Simulation summary

Task: estimate the DFT-PBEsol result for HfTiMo₂N₄ (space group C2/m).
Answer: bulk modulus 314 GPa

Q: What does vdW-DF3-opt2 give for a Rh dopant on an In site in damiaoite (PtIn₂) (1 in 16) (remark: doubtful: it includes the strain energy of another functional's geometry)?
A: The substitution energy is 0.98 eV.

Task: estimate the HSE12 result for a K dopant on a Sr site in Sr₂CaPt₇Si₂ (space group C2/m) (1 in 6).
Answer: density of states within about 0.4 eV of the Fermi level 0.248 states/eV per atom

Task: estimate the DFT (LDA) result for a Be dopant on a Pb site in B1 lead selenide (1 in 16) (remark: doubtful: it includes the strain energy of another functional's geometry).
Answer: substitution energy 0.61 eV

Task: estimate the hybrid DFT (HSE06) result for BaSr₂LaRuZnO₈ (space group Amm2).
Answer: net moment 0.21 μB per atom

Task: estimate the HISS result for Pt₅Ni₇ (space group C2/m).
Answer: density of states within about 0.4 eV of the Fermi level 0.253 states/eV per atom, spin polarisation near the Fermi level -10.71 % and largest spin moment on one atom 1.267 μB

Q: What does DFT (LDA) give for TaMnPt₂ (100) (space group I4/mmm) (7.7 Å film)?
A: The work function is 4.91 eV.

Q: What does DFT-PBEsol give for a F dopant on an O site in Zr₃NbO (space group R-3m) (1 in 7)?
A: The density of states within about 0.4 eV of the Fermi level is 0.905 states/eV per atom.

Task: estimate the DFT-PBEsol result for a neutral vacancy on the Ta sublattice (next to 12 Fe, 3 Mg and 1 Ta) in MgTa₃Fe₈ (space group P3m1) (36-atom cell, from the pure elements) (remark: doubtful: the cells may be in different spin or electronic states, so their differences needn't come from the stated change).
Answer: defect formation energy 3.63 eV

Task: estimate the r2SCAN+SOC result for Cu4Si (space group I4/m).
Answer: volume 11.6 Å³ per atom

Task: estimate the PET-OMat-S (machine-learned potential) result for Ni₆Zn₂C (space group Fm-3m).
Answer: bulk modulus 179 GPa

Task: estimate the GW (G0W0@r2SCAN) result for In4Ga2P5As (space group Pm).
Answer: calculated widest gap near the Fermi level 1.328 eV and calculated gap between filled and empty levels 1.328 eV

Task: estimate the PET-OMat-S (machine-learned potential) result for Ru₄Pd₂Ni₂Si₅Ge₃ (space group Cm).
Answer: transverse speed of sound in a polycrystal 3.002 km/s and elastic Debye temperature 412.6 K

Task: estimate the DFT-PBEsol result for As substituting for Ge (6-fold site) in U3Cu4Ge4 (space group C2/m) (1 in 12).
Answer: density of states within about 0.4 eV of the Fermi level 1.594 states/eV per atom, spin polarisation near the Fermi level 75.25 %, net spin moment of the cell 22.15 μB and largest spin moment on one atom 2.059 μB

Q: What does hybrid DFT (HSE06) give for Hf substituting for Sc (next to 3 In, 3 Sb and 2 Sc) in Sc10In3Sb3 (space group P-62m) (1 in 20)?
A: The density of states within about 0.4 eV of the Fermi level is 0.521 states/eV per atom.

Task: estimate the hybrid DFT (HSE06) result for the (110) surface of Li₂ZnGeO₄ (lithium zinc germanate) (space group Pmn2₁) (8.2 Å film).
Answer: mean distance to the nearest neighbour 1.805 Å, distance between the film's outermost nuclei 7.274 Å and shortest distance between two atoms 1.705 Å

Q: What does optB88-vdW give for a P dopant on a N site (5-fold site) in K₂BC₃N₃ (space group Fdd2) (1 in 12) (remark: doubtful: it includes the strain energy of another functional's geometry)?
A: The substitution energy is 2.16 eV.

Q: What does r2SCAN+rVV10 give for Bi substituting for Nb (site 1 of 2) in ZrNb2MoS8 (space group P3m1) (1 in 6) (remark: doubtful: it includes the strain energy of another functional's geometry)?
A: The substitution energy is 4.49 eV.

Task: estimate the PBEsol+D3(BJ) result for a neutral In interstitial in In2Ga2Se5Te (space group P1) (30-atom cell, from the pure elements) (remark: doubtful: it includes the strain energy of another functional's geometry).
Answer: defect formation energy 0.37 eV

Q: What does DFT-PBEsol give for a neutral Ge vacancy in AgInGeO4 (space group I-4) (28-atom cell) (remark: doubtful: the moment doesn't fit the electron count, so bands are partly filled on this k-mesh)?
A: The calculated gap between filled and empty levels is 0.000 eV.

Q: What does hybrid DFT (HSE06) give for ScTiGe₄ (010) (space group Amm2) (5.6 Å film)?
A: The work function is 4.35 eV.

Task: estimate the rev-vdW-DF2 result for a Br dopant on a C site in 211 MAX phase Nb₂AlC (1 in 8) (remark: doubtful: it includes the strain energy of another functional's geometry).
Answer: substitution energy 5.35 eV

Task: estimate the DFT (LDA) result for Ge substituting for Sn in CdSn2Te3 (space group I4/mmm) (1 in 10) (remark: doubtful: it includes the strain energy of another functional's geometry).
Answer: substitution energy 0.36 eV

Task: estimate the DFT (r2SCAN) result for YTi₂Al₄ (100) (space group I4/mmm) (10.3 Å film).
Answer: density of states within about 0.2 eV of the Fermi level 0.989 states/eV per atom